Computed values

clean (111) facet of Cu, reaction Hf(NMe2)4 → C8H23HfN4* + H* (by C-H scission; Hf(NMe2)4 = tetrakis(dimethylamido)hafnium) at a full inhibitor layer of acetic acid (bound by AcOH → C2H3O2* + ½ H2; 6.7 per nm²), less one molecule per cell,, lateral cell area: 1.48 nm²
functional: r2SCAN+rVV10
r‡(C–H) for the reacting atoms: 1.86 Å
r‡(H–Cu) for the reacting atoms: 1.83 Å
r‡(C–Cu) for the reacting atoms: 3.07 Å

clean (110) facet of Mo, reaction Mo(C6H6)2 → C12H11Mo* + H* (by C-H scission) at a full inhibitor layer of aniline (bound by aniline → C6H6N* + ½ H2; 2.6 per nm²), lateral cell area: 1.54 nm²
functional: r2SCAN+rVV10
remark: an unconfirmed saddle; the inhibitors move aside, over an unknown barrier
r‡(C–H) for the reacting atoms: 1.35 Å
r‡(H–Mo) for the reacting atoms: 1.88 Å
r‡(C–Mo) for the reacting atoms: 2.54 Å

bare Ru(0001), reaction Ru(tmm)(CO)3 → C7H5O3Ru* + H* (by C-H scission; Ru(tmm)(CO)3 = tricarbonyl(trimethylenemethane)ruthenium) at a full inhibitor layer of 1,3-dimethylimidazol-2-ylidene (bound by IMe → C5H7N2* + ½ H2; 3.8 per nm²), less one molecule per cell,, 1.57 nm² cell
functional: r2SCAN+rVV10
r‡(C–H) for the reacting atoms: 1.48 Å
r‡(H–Ru) for the reacting atoms: 1.65 Å
r‡(C–Ru) for the reacting atoms: 2.11 Å

clean (110) facet of W, reaction Hf(NMe2)4 → C8H23HfN4* + H* (by C-H scission; Hf(NMe2)4 = tetrakis(dimethylamido)hafnium) at a full inhibitor layer of benzaldehyde (bound by benzaldehyde → C7H5O* + ½ H2; 2.0 per nm²), less one molecule per cell,, lateral cell area: 1.48 nm²
functional: r2SCAN+rVV10
r‡(C–H) for the reacting atoms: 1.51 Å
r‡(H–W) for the reacting atoms: 1.81 Å
r‡(C–W) for the reacting atoms: 2.46 Å